{"compound": "Sc3Ru2Au", "space_group": "P4/mmm", "method": "MACE-MPA-0 (machine-learned potential)", "elastic stiffness coefficient c44 [GPa]": 48.64, "VRH Poisson's ratio": 0.300, "vL (polycrystal) [km s⁻¹]": 4.782, "polycrystalline shear wave velocity [km s⁻¹]": 2.554, "Debye temperature derived from elastic moduli [K]": 326.8}
{"compound": "MoPt3Pd3", "space_group": "P63/m", "method": "EAM (force field)", "elastic stiffness coefficient c44 [GPa]": 33.12, "VRH Poisson's ratio": 0.396, "vL (polycrystal) [km s⁻¹]": 4.263, "polycrystalline shear wave velocity [km s⁻¹]": 1.772, "Debye temperature derived from elastic moduli [K]": 241.1}
{"compound": "TiFePt2", "space_group": "I4/mmm", "method": "EAM (force field)", "elastic stiffness coefficient c44 [GPa]": 90.77, "VRH Poisson's ratio": 0.371, "vL (polycrystal) [km s⁻¹]": 4.618, "polycrystalline shear wave velocity [km s⁻¹]": 2.092, "Debye temperature derived from elastic moduli [K]": 288.9}
{"compound": "La3RhZn3Ge2", "space_group": "P-62m", "method": "PET-MAD-S 1.6 (machine-learned potential)", "elastic stiffness coefficient c44 [GPa]": 57.76, "maximum zone-centre vibrational frequency of the computational cell [cm^-1]": 169.9, "VRH Poisson's ratio": 0.262, "vL (polycrystal) [km s⁻¹]": 4.001, "polycrystalline shear wave velocity [km s⁻¹]": 2.271, "Debye temperature derived from elastic moduli [K]": 269.5}
{"compound": "NbNiSn", "space_group": "F-43m", "method": "GGA-PBEsol", "elastic stiffness coefficient c44 [GPa]": 64.75, "VRH Poisson's ratio": 0.308, "vL (polycrystal) [km s⁻¹]": 5.418, "polycrystalline shear wave velocity [km s⁻¹]": 2.854, "Debye temperature derived from elastic moduli [K]": 366.4}
{"compound": "InGa4P2As3", "space_group": "I-4m2", "method": "PET-OMat-S (machine-learned potential)", "elastic stiffness coefficient c44 [GPa]": 47.23, "VRH Poisson's ratio": 0.252, "Vickers hardness (empirical model) [GPa]": 5.591, "vL (polycrystal) [km s⁻¹]": 4.838, "polycrystalline shear wave velocity [km s⁻¹]": 2.787, "Debye temperature derived from elastic moduli [K]": 320.8}
{"compound": "BaNiGe2", "space_group": "R-3m", "method": "MACE-MPA-0 (machine-learned potential)", "elastic stiffness coefficient c44 [GPa]": 38.32, "VRH Poisson's ratio": 0.281, "vL (polycrystal) [km s⁻¹]": 4.059, "polycrystalline shear wave velocity [km s⁻¹]": 2.239, "Debye temperature derived from elastic moduli [K]": 263.2}
{"compound": "CaScPt2Al", "space_group": "I-4m2", "method": "PET-MAD-S 1.6 (machine-learned potential)", "elastic stiffness coefficient c44 [GPa]": 28.23, "VRH Poisson's ratio": 0.356, "vL (polycrystal) [km s⁻¹]": 4.029, "polycrystalline shear wave velocity [km s⁻¹]": 1.906, "Debye temperature derived from elastic moduli [K]": 233.3}
{"compound": "Ru3PtAl4", "space_group": "R-3m", "method": "PET-MAD-S 1.6 (machine-learned potential)", "elastic stiffness coefficient c44 [GPa]": 116.3, "VRH Poisson's ratio": 0.255, "vL (polycrystal) [km s⁻¹]": 6.198, "polycrystalline shear wave velocity [km s⁻¹]": 3.556, "Debye temperature derived from elastic moduli [K]": 495.1}
{"compound": "Co5Pd3", "space_group": "R3m", "method": "MACE-MPA-0 (machine-learned potential)", "elastic stiffness coefficient c44 [GPa]": 64.93, "VRH Poisson's ratio": 0.312, "vL (polycrystal) [km s⁻¹]": 5.332, "polycrystalline shear wave velocity [km s⁻¹]": 2.787, "Debye temperature derived from elastic moduli [K]": 396.3}
{"compound": "PdAuAgIn", "space_group": "I-4m2", "method": "PET-MAD-S 1.6 (machine-learned potential)", "elastic stiffness coefficient c44 [GPa]": 56.52, "VRH Poisson's ratio": 0.391}
{"compound": "MgHfPd2", "space_group": "Cmmm", "method": "MACE-MPA-0 (machine-learned potential)", "elastic stiffness coefficient c44 [GPa]": 44.66, "VRH Poisson's ratio": 0.319, "vL (polycrystal) [km s⁻¹]": 3.496, "polycrystalline shear wave velocity [km s⁻¹]": 1.802, "Debye temperature derived from elastic moduli [K]": 231.2}
{"compound": "FePdNi", "space_group": "I4mm", "method": "PET-OMat-S (machine-learned potential)", "elastic stiffness coefficient c44 [GPa]": 98.30, "VRH Poisson's ratio": 0.306, "vL (polycrystal) [km s⁻¹]": 5.049, "polycrystalline shear wave velocity [km s⁻¹]": 2.671, "Debye temperature derived from elastic moduli [K]": 380.6}
{"compound": "CdSnAsSb", "space_group": "R3m", "method": "PET-OMat-S (machine-learned potential)", "elastic stiffness coefficient c44 [GPa]": 9.12, "VRH Poisson's ratio": 0.325, "vL (polycrystal) [km s⁻¹]": 3.235, "polycrystalline shear wave velocity [km s⁻¹]": 1.646, "Debye temperature derived from elastic moduli [K]": 171.3}
{"compound": "Mg8Bi", "space_group": "I4/mmm", "method": "PET-OMat-S (machine-learned potential)", "elastic stiffness coefficient c44 [GPa]": 16.33, "VRH Poisson's ratio": 0.323, "vL (polycrystal) [km s⁻¹]": 4.420, "polycrystalline shear wave velocity [km s⁻¹]": 2.258, "Debye temperature derived from elastic moduli [K]": 262.0}
{"compound": "Ti2MoP2", "space_group": "P4/mbm", "method": "PET-OMAD-S (machine-learned potential)", "elastic stiffness coefficient c44 [GPa]": 113.8, "maximum zone-centre vibrational frequency of the computational cell [cm^-1]": 387.3, "VRH Poisson's ratio": 0.263, "vL (polycrystal) [km s⁻¹]": 7.076, "polycrystalline shear wave velocity [km s⁻¹]": 4.014, "Debye temperature derived from elastic moduli [K]": 554.9}
{"compound": "PdAu8", "space_group": "I4/mmm", "method": "EAM (force field)", "elastic stiffness coefficient c44 [GPa]": 45.74, "VRH Poisson's ratio": 0.416, "vL (polycrystal) [km s⁻¹]": 3.369, "polycrystalline shear wave velocity [km s⁻¹]": 1.277, "Debye temperature derived from elastic moduli [K]": 168.6}
{"compound": "MgZnIn4O8", "space_group": "R3m", "method": "MACE-MPA-0 (machine-learned potential)", "elastic stiffness coefficient c44 [GPa]": 46.75, "VRH Poisson's ratio": 0.324}
{"compound": "Rb2MgFeH6", "space_group": "P-3m1", "method": "SG4", "elastic stiffness coefficient c44 [GPa]": 6.77, "VRH Poisson's ratio": 0.236, "vL (polycrystal) [km s⁻¹]": 3.705, "polycrystalline shear wave velocity [km s⁻¹]": 2.176, "Debye temperature derived from elastic moduli [K]": 292.9}
{"compound": "Hf3RhAu2Al3", "space_group": "P-62m", "method": "PET-MAD-S 1.6 (machine-learned potential)", "elastic stiffness coefficient c44 [GPa]": 96.98, "VRH Poisson's ratio": 0.299, "vL (polycrystal) [km s⁻¹]": 4.513, "polycrystalline shear wave velocity [km s⁻¹]": 2.416, "Debye temperature derived from elastic moduli [K]": 309.2}
{"compound": "Rh5AgIn4", "space_group": "P4/mmm", "method": "PET-MAD-S 1.6 (machine-learned potential)", "elastic stiffness coefficient c44 [GPa]": 83.62, "VRH Poisson's ratio": 0.322, "vL (polycrystal) [km s⁻¹]": 4.537, "polycrystalline shear wave velocity [km s⁻¹]": 2.326, "Debye temperature derived from elastic moduli [K]": 305.8}
{"compound": "Sc2ZnAl", "space_group": "P4/mmm", "method": "PET-MAD-S 1.6 (machine-learned potential)", "elastic stiffness coefficient c44 [GPa]": 75.45, "VRH Poisson's ratio": 0.235, "vL (polycrystal) [km s⁻¹]": 5.878, "polycrystalline shear wave velocity [km s⁻¹]": 3.461, "Debye temperature derived from elastic moduli [K]": 428.7}
{"compound": "CdHg4Se2Te3", "space_group": "R3m", "method": "GGA-PBEsol", "elastic stiffness coefficient c44 [GPa]": 12.03, "VRH Poisson's ratio": 0.360, "vL (polycrystal) [km s⁻¹]": 2.898, "polycrystalline shear wave velocity [km s⁻¹]": 1.354, "Debye temperature derived from elastic moduli [K]": 142.6}
{"compound": "AcCuF6", "space_group": "R-3m", "method": "SevenNet-0 (machine-learned potential)", "elastic stiffness coefficient c44 [GPa]": 19.88, "VRH Poisson's ratio": 0.375, "vL (polycrystal) [km s⁻¹]": 4.587, "polycrystalline shear wave velocity [km s⁻¹]": 2.051, "Debye temperature derived from elastic moduli [K]": 293.5}